Computed values

tungstenite (WS2) (space group No. 194), Ta dopant on a W site adjacent to a H interstitial (Ta_W–H_i), 2H polytype, at the measured lattice, charge 0, atom: W with 1 H at 1.83 Å and 6 S at 2.39 to 2.44 Å, 1.8 Å from the defect by HSE06 ΔSCF on r2SCAN geometries (remark: such values missed their lab check, which had only other elements) → ΔBE(W 4f) vs. defect-free bulk 0.37 eV
amorphous HfO2/monolayer WS2 stack, W atom (bonded to 5 S at 2.37 to 2.40 Å; 2.3 Å from the defect's centre; 3.0 Å into the monolayer WS2 from the other interface) at an S vacancy (charge 0; 1.5 Å into the monolayer WS2 from the interface) in a stack by r2SCAN ΔSCF on HSE06+D3(BJ) geometries (remark: atoms' shifts narrowly missed their lab check; one small model of the interface) → W 4f chemical shift relative to the same atom in the absence of the defect -0.08 eV